First-principles data

r2SCAN+rVV10 run on Pt2HfO6 (P-31m) finished: volume = 11.3 Å³/atom
r2SCAN meta-GGA run on EuMgGa (Pnma) finished: density = 5.38 g/cm³, energy above competing phases = -26 meV/atom, cohesive energy = 2.65 eV/atom, states at Fermi level = 0.84 per eV per atom
G0W0 with the Bethe-Salpeter equation (from r2SCAN) run on Rb4CdCl6 (R-3c) finished: energy of the lowest direct exciton by G0W0 and the Bethe-Salpeter equation = 6.01 eV, computed binding energy of the exciton that the optical gap counts = 1.13 eV
r2SCAN meta-GGA run on Cd5Ni2O8 (Immm) finished: net moment = 0.00 μB/atom
r2SCAN meta-GGA run on KTaF6 (P42/mcm) finished: density = 4.14 g/cm³, energy above competing phases = -42 meV/atom, cohesive energy = 5.27 eV/atom
GGA-PBE run on TiIrGa (P63/mmc) finished: density = 11.44 g/cm³, energy above competing phases = -42 meV/atom, cohesive energy = 5.76 eV/atom, states at Fermi level = 0.57 per eV per atom
HSE06 hybrid DFT run on Co2TeO6 (P312) finished: band gap by HSE06 = 1.92 eV
r2SCAN meta-GGA run on KNbSe2 (P63/mmc), neutral Se vacancy finished: energy of a vacancy of the most electronegative element = 4.22 eV, change of the net moment by a vacancy = 0.00 μB
GGA-PBE run on Ru2ZrSn (Fm-3m) finished: volume = 16.9 Å³/atom
r2SCAN meta-GGA run on MnFeB (Fmmm), nonmagnetic calculation finished: energy of formation = 0.01 eV/atom
r2SCAN meta-GGA run on ThVO4F (Cmce) finished: net moment = 0.00 μB/atom
GGA-PBE run on D023 MnPd3 finished: largest atomic moment = 3.95 μB, magnetisation = 0.00 T, size of the spin polarisation at Fermi level = 0.0 %, lead of parallel spins over the best other order = -55 meV per magnetic atom; vs lab value: ordered moment = 4.1 μB (long-period Cu3Au-type superlattice, powder, for Mn, neutron diffraction)